Simulation summary

| compound | symmetry | system | theory | remark | isotropic ¹⁰⁵Pd hyperfine coupling a [MHz] | axial ¹⁰⁵Pd hyperfine coupling b (A∥ = a + 2b) [MHz] |
|---|---|---|---|---|---|---|
| beta-silicon nitride | - | palladium atom occupying a silicon lattice site, charge -2, spin 1, about Cs symmetry, nucleus: Pd with 4 N at 2.03 to 2.06 Å, part of the defect and with the most spin | HSE06 | transition-metal guests' couplings missed their lab check; the orbital term is left out, and may be large | 51.8 | -11.0 |
| zincblende gallium arsenide | F4̄3m | palladium atom occupying a gallium lattice site, charge -1, spin 1, about C3v symmetry, nucleus: Pd with 4 As at 2.44 to 2.46 Å, part of the defect and with the most spin | r2SCAN on HSE06 geometries | transition-metal guests' couplings missed their lab check; the ground state is unsure; sensitive to the k-mesh; the orbital term is left out, and may be large | 32.8 | 9.49 |